{"formula": "W7Cu", "sg": "C2/m", "xc": "HSE06", "electronic DOS in a window of about ±0.2 eV centered on the Fermi energy [states/eV per atom]": 0.332}
{"formula": "TiIr2Ga", "sg": "P4/mmm", "xc": "BEEF-vdW", "heat of formation [eV per atom]": -0.7}
{"formula": "Mo4Pd", "sg": "Fmmm", "xc": "PBEsol", "heat of formation [eV per atom]": 0.0}
{"formula": "NbCoRuSi2", "sg": "I-4m2", "xc": "HSE06", "remark": "doubtful: the cells may be in different spin or electronic states, so their differences needn't come from the stated change; without LO-TO splitting", "highest phonon wavenumber at q = 0 (without LO–TO splitting) [1/cm]": 552}